Simulation summary

r2SCAN+rVV10 run on P4mm PbTiO3(100) on Pm-3m LaAlO3(110) finished: work of separation (WoS) = 1.86 J/m², d_min (film–substrate) = 1.91 Å, interface dipole potential step ΔV = -0.0662 eV
r2SCAN+rVV10 run on LiTaO3 (11-20) with a Ta (110) overlayer (remark: this method failed a lab check: work of separation) finished: work of separation (WoS) = 2.72 J/m²
DFT-r2SCAN run on AlHf4N3 (P63/mmc) finished: atomic volume = 13.6 Å³ per atom
r2SCAN+rVV10 with HSE06 band edges run on TlAsS2 (001)/InN (11-20) junction finished: valence band offset of TlAsS2 with respect to InN = 0.551 eV, conduction band offset of TlAsS2 with respect to InN = 2.02 eV
r2SCAN+rVV10 with HSE06 band edges run on ScNiBi (110)/PrN (100) junction (remark: 4f levels left out) finished: valence band offset of ScNiBi with respect to PrN = 0.967 eV, conduction band offset of ScNiBi with respect to PrN = 0.753 eV
r2SCAN+rVV10 run on SrSi6N8 (100) with a V3Si (100) overlayer (remark: this method failed a lab check: work of separation) finished: work of separation (WoS) = 3.26 J/m²
DFT-r2SCAN run on ZrAuGa (P-6m2) finished: net spin moment = 0.00 μB/atom
r2SCAN+rVV10 with HSE06 band edges run on ScVO4 (101)/SiS2 (010) junction finished: valence band offset of ScVO4 with respect to SiS2 = -0.358 eV, conduction band offset of ScVO4 with respect to SiS2 = -0.0950 eV
r2SCAN+rVV10 run on Pd(111) on SrO-ended SrTiO3(001) (cubic perovskite structure) finished: separation between the metal and substrate slabs = 2.49 Å
r2SCAN+rVV10 with HSE06 band edges run on TiPtGe (110)/CuInTe2 (110) junction finished: valence band offset of TiPtGe with respect to CuInTe2 = 0.166 eV, conduction band offset of TiPtGe with respect to CuInTe2 = 0.839 eV
r2SCAN+rVV10 run on interface between Ag (111) and LaAlO3 (10−10) finished: separation between the metal and substrate slabs = 2.09 Å
r2SCAN+rVV10 with HSE06 band edges run on KTbS2 (0001)/MgI2 (0001) junction (remark: 4f levels left out) finished: valence band offset of KTbS2 with respect to MgI2 = 3.55 eV, conduction band offset of KTbS2 with respect to MgI2 = 2.55 eV